DFT results

When a lone copper adatom at a close-packed step on Cu(100) whose edge has zinc in every second site is calculated with DFT (PBEsol) (remark: the same calculation in r2SCAN+rVV10 missed its lab check on metal adatoms; the added element's arrangement is assumed), the adsorption energy at the base of the step, with respect to an isolated atom (negative means binding) is -3.787 eV.